{"formula": "Ta3NbP4", "sg": "Cm, no. 8", "xc": "DFT (PBEsol)", "E_form [eV/atom]": -0.76}
{"formula": "CaSb2F12", "sg": "P-1, no. 2", "xc": "MS1", "remark": "doubtful: it includes the strain energy of another functional's geometry", "E_form [eV/atom]": -2.60}
{"formula": "Pb5SnSe5S", "sg": "Pm", "xc": "r2SCAN-L", "remark": "doubtful: it includes the strain energy of another functional's geometry", "E_form [eV/atom]": -0.63}
{"formula": "MgSc4C2S", "sg": "P-6m2, no. 187", "xc": "DFT (r2SCAN)", "E_form [eV/atom]": -1.03}
{"formula": "TiNiGe", "sg": "P-62m, no. 189", "xc": "PET-OMat-S (machine-learned potential)", "E_form [eV/atom]": -0.63}
{"formula": "Ag5Al", "sg": "P-3m1", "xc": "DFT (r2SCAN)", "E_form [eV/atom]": -0.01}
{"formula": "LaAg2Al2", "sg": "P4/nmm, no. 129", "xc": "DFT (r2SCAN)", "E_form [eV/atom]": -0.38}
{"formula": "Hf2Ta3Sb4", "sg": "Cm, no. 8", "xc": "hybrid DFT (HSE06)", "remark": "doubtful: it includes the strain energy of another functional's geometry", "E_form [eV/atom]": -0.32}
{"formula": "Cu5AuSn2", "sg": "Amm2", "xc": "BLYP", "remark": "doubtful: it includes the strain energy of another functional's geometry", "E_form [eV/atom]": 0.16}
{"formula": "Sc2Se3", "sg": "Pnma", "xc": "DFT (PBEsol)", "E_form [eV/atom]": -1.67}
{"formula": "PrCoGe", "sg": "P4/nmm, no. 129", "xc": "MACE-MPA-0 (machine-learned potential)", "E_form [eV/atom]": -0.59}
{"formula": "Zr3TiAu4In8", "sg": "I4/mmm", "xc": "vdW-DF2", "remark": "doubtful: it includes the strain energy of another functional's geometry", "E_form [eV/atom]": -0.04}
{"formula": "BaMg6AgAu3", "sg": "Amm2", "xc": "r2SCAN+D4", "remark": "doubtful: it includes the strain energy of another functional's geometry", "E_form [eV/atom]": -0.47}
{"formula": "Zr3Al2O", "sg": "P4132, no. 213", "xc": "optPBE-vdW", "remark": "doubtful: it includes the strain energy of another functional's geometry", "E_form [eV/atom]": -1.29}
{"formula": "CoGeTe", "sg": "Pbca, no. 61", "xc": "MACE-MPA-0 (machine-learned potential)", "E_form [eV/atom]": -0.25}
{"formula": "Ta3Nb4C7", "sg": "R-3m, no. 166", "xc": "r2SCAN+SOC", "remark": "doubtful: it includes the strain energy of another functional's geometry", "E_form [eV/atom]": -0.72}
{"formula": "HfTiC2", "sg": "R3m, no. 160", "xc": "r2SCAN+rVV10", "remark": "doubtful: it includes the strain energy of another functional's geometry", "E_form [eV/atom]": -1.06}
{"formula": "In2Al5GaTeSe3S4", "sg": "Cm, no. 8", "xc": "r2SCAN+D3(BJ)", "E_form [eV/atom]": -0.78}
{"formula": "MgNi4Ga3", "sg": "R-3m", "xc": "DFT-LDA", "remark": "doubtful: it includes the strain energy of another functional's geometry", "E_form [eV/atom]": -0.37}
{"formula": "Nb6ZrV2Cr3", "sg": "Cmmm", "xc": "DFT (r2SCAN)", "E_form [eV/atom]": 0.18}
{"formula": "ZrVN2", "sg": "P3m1, no. 156", "xc": "hybrid DFT (HSE06)", "E_form [eV/atom]": -1.37}
{"formula": "VW3C4", "sg": "Fmm2", "xc": "DFT (r2SCAN)", "E_form [eV/atom]": -0.20}
{"formula": "Ba5TaNb3O15", "sg": "P3m1", "xc": "DFT (r2SCAN)", "E_form [eV/atom]": -3.29}
{"formula": "Lu5ScZn5Si", "sg": "Cmm2, no. 35", "xc": "DFT (PBEsol)", "E_form [eV/atom]": -0.40}
{"formula": "CaTi2In2Ga2", "sg": "Imm2", "xc": "PET-OMat-S (machine-learned potential)", "E_form [eV/atom]": -0.32}
{"formula": "BaMgAg", "sg": "Pnma, no. 62", "xc": "TM", "remark": "doubtful: it includes the strain energy of another functional's geometry", "E_form [eV/atom]": -0.12}
{"formula": "TaTi3P4", "sg": "C2", "xc": "DFT (PBEsol)", "E_form [eV/atom]": -1.07}
{"formula": "Ru4Ir5Co3", "sg": "P3m1", "xc": "MS-PBEl", "remark": "doubtful: it includes the strain energy of another functional's geometry", "E_form [eV/atom]": 0.08}
{"formula": "Ta2NbWC4", "sg": "R3m, no. 160", "xc": "DFT (r2SCAN)", "E_form [eV/atom]": -0.49}
{"formula": "Zr2Si2TeSe", "sg": "P4mm, no. 99", "xc": "DFT (PBEsol)", "E_form [eV/atom]": -1.02}
{"formula": "Ti3NSe", "sg": "Cmcm, no. 63", "xc": "SevenNet-0 (machine-learned potential)", "E_form [eV/atom]": -1.29}
{"formula": "Zr3SnN", "sg": "Cmcm, no. 63", "xc": "vdW-DF2", "remark": "doubtful: it includes the strain energy of another functional's geometry", "E_form [eV/atom]": -0.85}